First-principles data

Q: What does RPBE//rev-vdW-DF2 give for *CH2CHC → *CHCHC + *H over Mo(110)?
A: The activation barrier from the adsorbed reactant is 0.44 eV.

Q: What does rev-vdW-DF2 give for *HCHO → *HCO + *H over Cu(111) (remark: this method missed its lab check)?
A: The activation barrier from the adsorbed reactant is 0.75 eV and the energy of the transition state relative to the gas-phase reactant is 0.45 eV.

Task: estimate the rev-vdW-DF2 result for breakdown of Ru(CO)4 already adsorbed on ruthenium (0001) into Ru(CO)3* and CO* (remark: this method missed its lab check; it probably has a faster way to split; an earlier saddle may be higher).
Answer: activation barrier from the adsorbed reactant 0.24 eV and energy of the transition state relative to the gas-phase reactant -3.94 eV

Q: What does RPBE//rev-vdW-DF2 give for MoOCl* → MoO* + Cl* on the Mo/N-terminated β-Mo2N(001) surface (remark: the saddle has no imaginary mode on a rigid slab)?
A: The activation barrier from the adsorbed reactant is 1.17 eV.

Task: estimate the optB88-vdW//rev-vdW-DF2 result for CH3OH* → CH2OH* + H* on Rh(111) precovered with 6.0 CO/nm² (1.01 nm² of surface per periodic cell) (remark: the same calculation in rev-vdW-DF2 missed its lab check on clean surfaces' barriers).
Answer: activation barrier from the adsorbed reactant 0.83 eV, reverse activation barrier from the separately adsorbed products 0.71 eV and energy of the transition state less that on the clean surface, both relative to the gas -0.41 eV

Q: What does RPBE//rev-vdW-DF2 give for the dissociation of SiHBr3* into SiHBr2* and Br* on Si-terminated hexagonal MoSi2(10-11) (remark: the saddle is mainly another motion than the bond's breaking; further bonds break past the saddle; the reactant is unbound in this method, so this means little)?
A: The activation barrier from the adsorbed reactant is 0.60 eV.

Q: What does optB88-vdW//rev-vdW-DF2 give for the reaction SiH2Br2* → SiHBr2* + H* on Si-terminated Mo3Si(110) (remark: the same calculation in rev-vdW-DF2 missed its lab check; it probably has a faster way to split)?
A: The activation barrier from the adsorbed reactant is 0.13 eV and the energy of the transition state relative to the gas-phase reactant is -1.43 eV.

Task: estimate the RPBE//rev-vdW-DF2 result for the elementary step Nb(CO)2* + * → Nb(CO)* + CO* on Si-terminated NbSi2(10-12) (remark: the barrier may be too low, as DFT didn't follow the whole path).
Answer: activation barrier from the adsorbed reactant 0.70 eV

Task: estimate the r²SCAN+rVV10//rev-vdW-DF2 result for the reaction Al(C2H5)2(Cp)* → Al(C2H5)(Cp)* + C2H5* on Al/Co-terminated CoAl(110) (remark: the same calculation in rev-vdW-DF2 missed its lab check; the program warned about an electronic state; the slab's lower magnetic state isn't used; the top lies below the separated reactants or products).
Answer: activation barrier from the adsorbed reactant -0.02 eV and energy of the transition state relative to the gas-phase reactant -3.63 eV

Q: What does rev-vdW-DF2 give for splitting of adsorbed cyclo[CH(SiI3)CHCHCHCH] into adsorbed Cp and adsorbed SiI3 on the Si-terminated (111) facet of CoSi2 (remark: this method missed its lab check)?
A: The activation barrier from the adsorbed reactant is 1.01 eV and the energy of the transition state relative to the gas-phase reactant is -0.13 eV.

Q: What does optB88-vdW//rev-vdW-DF2 give for the reaction tmm* → CH2C(CH)CH2* + H* on Al-terminated θ-CuAl2(001) (tmm: trimethylenemethane) (remark: the same calculation in rev-vdW-DF2 missed its lab check; the surface itself rearranges)?
A: The activation barrier from the adsorbed reactant is 1.82 eV.

Task: estimate the rev-vdW-DF2 result for the loss of one O atom from adsorbed OSiO to the Al/Sc-terminated Al3Sc(111) surface, leaving SiO* and O* (remark: this method missed its lab check).
Answer: activation barrier from the adsorbed reactant 0.22 eV